Ag2ZnSiS2Se2 (space group Fmm2), on the lattice of Ag2CdSiS2Se2; HSE06; mean nearest-neighbour distance 2.353 angstrom; average Zn-site bond length (4 nearest neighbors) 2.532 angstrom